{"formula": "trigonal CaZrRuO6", "sg": "P-31c", "case": "at 300 K", "xc": "r2SCAN meta-GGA", "median MFP of heat-carrying phonons [nm]": 26, "median speed of heat-carrying phonons [km/s]": 2.9, "median phonon lifetime (heat-carrying modes) [ps]": 13}
{"formula": "orthorhombic YPS", "sg": "Pnma", "case": "at 600 K", "xc": "r2SCAN meta-GGA", "median MFP of heat-carrying phonons [nm]": 12, "median speed of heat-carrying phonons [km/s]": 3.0, "median phonon lifetime (heat-carrying modes) [ps]": 3.7}
{"formula": "triclinic LiVCl4", "sg": "P-1", "case": "at 300 K", "xc": "r2SCAN+U+rVV10", "median MFP of heat-carrying phonons [nm]": 10, "median speed of heat-carrying phonons [km/s]": 2.4, "median phonon lifetime (heat-carrying modes) [ps]": 3.6}
{"formula": "BaGaPO", "sg": "P3m1", "case": "at 300 K", "xc": "r2SCAN meta-GGA", "median MFP of heat-carrying phonons [nm]": 27, "median speed of heat-carrying phonons [km/s]": 2.3, "median phonon lifetime (heat-carrying modes) [ps]": 11}
{"formula": "rhombohedral PdPtF6", "sg": "R-3", "case": "at 600 K", "xc": "r2SCAN meta-GGA", "median MFP of heat-carrying phonons [nm]": 14, "median speed of heat-carrying phonons [km/s]": 2.7, "median phonon lifetime (heat-carrying modes) [ps]": 5.0}
{"formula": "tetragonal Cu2BeSiSe4", "sg": "I-42m", "case": "at 600 K", "xc": "r2SCAN meta-GGA", "median MFP of heat-carrying phonons [nm]": 48, "median speed of heat-carrying phonons [km/s]": 2.5, "median phonon lifetime (heat-carrying modes) [ps]": 17}
{"formula": "monoclinic Hf3NiPd3As4", "sg": "Pm", "case": "at 300 K", "xc": "r2SCAN meta-GGA", "median MFP of heat-carrying phonons [nm]": 39, "median speed of heat-carrying phonons [km/s]": 2.2, "median phonon lifetime (heat-carrying modes) [ps]": 16}
{"formula": "CrSiTe3", "sg": "R-3", "case": "at 600 K", "xc": "r2SCAN+rVV10", "median MFP of heat-carrying phonons [nm]": 50, "median speed of heat-carrying phonons [km/s]": 2.1, "median phonon lifetime (heat-carrying modes) [ps]": 21}
{"formula": "orthorhombic diniobium carbide (Nb2C)", "sg": "Pnma", "case": "at 300 K", "xc": "r2SCAN meta-GGA", "median MFP of heat-carrying phonons [nm]": 170, "median speed of heat-carrying phonons [km/s]": 2.5, "median phonon lifetime (heat-carrying modes) [ps]": 60}
{"formula": "tetragonal Cs2RbMn2F7", "sg": "I4/mmm", "case": "at 300 K", "xc": "r2SCAN+U", "median MFP of heat-carrying phonons [nm]": 11, "median speed of heat-carrying phonons [km/s]": 2.0, "median phonon lifetime (heat-carrying modes) [ps]": 5.7}
{"formula": "hexagonal BaCu(CO3)F2", "sg": "P6_3/m", "case": "at 300 K", "xc": "r2SCAN meta-GGA", "median MFP of heat-carrying phonons [nm]": 16, "median speed of heat-carrying phonons [km/s]": 2.4, "median phonon lifetime (heat-carrying modes) [ps]": 5.8}
{"formula": "triclinic Ba2Se3S", "sg": "P1", "case": "at 300 K", "xc": "r2SCAN+rVV10", "median MFP of heat-carrying phonons [nm]": 18, "median speed of heat-carrying phonons [km/s]": 1.7, "median phonon lifetime (heat-carrying modes) [ps]": 9.4}
{"formula": "delafossite YCuO2", "sg": "R-3m", "case": "at 300 K", "xc": "r2SCAN meta-GGA", "median MFP of heat-carrying phonons [nm]": 140, "median speed of heat-carrying phonons [km/s]": 3.3, "median phonon lifetime (heat-carrying modes) [ps]": 39}
{"formula": "tetragonal Ti3Pt4Bi2Sb2", "sg": "I-42m", "case": "at 600 K", "xc": "r2SCAN meta-GGA", "median MFP of heat-carrying phonons [nm]": 69, "median speed of heat-carrying phonons [km/s]": 1.9, "median phonon lifetime (heat-carrying modes) [ps]": 31}
{"formula": "SrGaAsO", "sg": "P63mc", "case": "at 300 K", "xc": "r2SCAN meta-GGA", "median MFP of heat-carrying phonons [nm]": 31, "median speed of heat-carrying phonons [km/s]": 2.2, "median phonon lifetime (heat-carrying modes) [ps]": 13}
{"formula": "orthorhombic vanadium pentoxide (V2O5)", "sg": "Pnma", "case": "at 300 K", "xc": "r2SCAN+rVV10", "median MFP of heat-carrying phonons [nm]": 8.9, "median speed of heat-carrying phonons [km/s]": 2.7, "median phonon lifetime (heat-carrying modes) [ps]": 3.6}
{"formula": "monoclinic BaCoN3", "sg": "C2/m", "case": "at 300 K", "xc": "r2SCAN meta-GGA", "median MFP of heat-carrying phonons [nm]": 19, "median speed of heat-carrying phonons [km/s]": 2.0, "median phonon lifetime (heat-carrying modes) [ps]": 8.1}
{"formula": "monoclinic Ca2RhTiO6", "sg": "P2_1/c", "case": "at 300 K", "xc": "r2SCAN meta-GGA", "median MFP of heat-carrying phonons [nm]": 37, "median speed of heat-carrying phonons [km/s]": 4.0, "median phonon lifetime (heat-carrying modes) [ps]": 7.2}
{"formula": "Ca2NBr", "sg": "R-3m", "case": "at 300 K", "xc": "r2SCAN meta-GGA", "median MFP of heat-carrying phonons [nm]": 14, "median speed of heat-carrying phonons [km/s]": 2.9, "median phonon lifetime (heat-carrying modes) [ps]": 5.9}
{"formula": "MgMnGe2O6", "sg": "C2/c", "case": "at 300 K", "xc": "r2SCAN+U", "median MFP of heat-carrying phonons [nm]": 66, "median speed of heat-carrying phonons [km/s]": 3.4, "median phonon lifetime (heat-carrying modes) [ps]": 15}
{"formula": "monoclinic Y2MnPdO6", "sg": "P2_1/c", "case": "at 600 K", "xc": "r2SCAN+U", "median MFP of heat-carrying phonons [nm]": 13, "median speed of heat-carrying phonons [km/s]": 3.1, "median phonon lifetime (heat-carrying modes) [ps]": 3.5}
{"formula": "monoclinic Mg2ZnS3", "sg": "Cc", "case": "at 300 K", "xc": "r2SCAN meta-GGA", "median MFP of heat-carrying phonons [nm]": 110, "median speed of heat-carrying phonons [km/s]": 3.1, "median phonon lifetime (heat-carrying modes) [ps]": 30}
{"formula": "LiCuO", "sg": "I4/mmm", "case": "at 300 K", "xc": "r2SCAN meta-GGA", "median MFP of heat-carrying phonons [nm]": 48, "median speed of heat-carrying phonons [km/s]": 2.6, "median phonon lifetime (heat-carrying modes) [ps]": 14}
{"formula": "cubic CsC10", "sg": "Im-3", "case": "at 600 K", "xc": "r2SCAN meta-GGA", "median MFP of heat-carrying phonons [nm]": 11, "median speed of heat-carrying phonons [km/s]": 1.4, "median phonon lifetime (heat-carrying modes) [ps]": 9.2}
{"formula": "orthorhombic YCrGeO5", "sg": "Pbam", "case": "at 600 K", "xc": "r2SCAN+U", "median MFP of heat-carrying phonons [nm]": 21, "median speed of heat-carrying phonons [km/s]": 3.7, "median phonon lifetime (heat-carrying modes) [ps]": 4.8}
{"formula": "half-Heusler ZrPdPb", "sg": "F-43m", "case": "at 600 K", "xc": "r2SCAN meta-GGA", "median MFP of heat-carrying phonons [nm]": 49, "median speed of heat-carrying phonons [km/s]": 2.1, "median phonon lifetime (heat-carrying modes) [ps]": 16}
{"formula": "ZrPN3", "sg": "C2/c", "case": "at 600 K", "xc": "r2SCAN meta-GGA", "median MFP of heat-carrying phonons [nm]": 17, "median speed of heat-carrying phonons [km/s]": 4.3, "median phonon lifetime (heat-carrying modes) [ps]": 3.8}
{"formula": "Tb2NiMnO6", "sg": "P21/c", "case": "at 300 K", "xc": "r2SCAN+U", "median MFP of heat-carrying phonons [nm]": 70, "median speed of heat-carrying phonons [km/s]": 3.1, "median phonon lifetime (heat-carrying modes) [ps]": 19}
{"formula": "Y3GaS6", "sg": "Cmc21", "case": "at 300 K", "xc": "r2SCAN meta-GGA", "median MFP of heat-carrying phonons [nm]": 52, "median speed of heat-carrying phonons [km/s]": 2.8, "median phonon lifetime (heat-carrying modes) [ps]": 16}
{"formula": "tetragonal Zr3Pt4Sb4", "sg": "I-42m", "case": "at 300 K", "xc": "r2SCAN meta-GGA", "median MFP of heat-carrying phonons [nm]": 100, "median speed of heat-carrying phonons [km/s]": 2.1, "median phonon lifetime (heat-carrying modes) [ps]": 34}
{"formula": "Cu2MnGeS4", "sg": "I-42m", "case": "at 600 K", "xc": "r2SCAN meta-GGA", "median MFP of heat-carrying phonons [nm]": 51, "median speed of heat-carrying phonons [km/s]": 2.5, "median phonon lifetime (heat-carrying modes) [ps]": 19}
{"formula": "monoclinic aluminum sulfide (Al2S3)", "sg": "Cc", "case": "at 300 K", "xc": "r2SCAN meta-GGA", "median MFP of heat-carrying phonons [nm]": 87, "median speed of heat-carrying phonons [km/s]": 3.1, "median phonon lifetime (heat-carrying modes) [ps]": 26}